First-principles data

crystal & case & theory & remark & result \\
\hline
monoclinic HfO$_{2}$ & $\mathrm{Ca_{Hf}}$–$\mathrm{Cu_{i}}$ complex, charge +1, atom: O with 1 Cu at 1.82 Å, 2 Hf at 2.11 to 2.19 Å and 1 Ca at 2.32 Å, 1.8 Å from the defect & HSE06 ΔSCF on r2SCAN geometries & such values missed their lab check & ΔE$_{B}$(O 1s) relative to the same site in the perfect lattice 0.84 eV; O 1s binding energy minus its site-averaged value in the defect-free lattice 0.58 eV \\
α-cristobalite SiO2(101) with 4.9 single silanols per nm² & band of the Si-O stretch of O bonded to Hf and Si (mixed with the rock of CH3 bonded to C; one mode per cell) at the reacting site after the step O-HfCl3* + iPrOH → O-HfCl2(OiPr)* + HCl (earlier: HfCl4 binds at O-H and loses Cl as HCl), 1.6 nm² cell & rev-vdW-DF2 & not checked against measurements; the product may have lower forms & infrared intensity per cell for polarization perpendicular to the surface 85 km/mol \\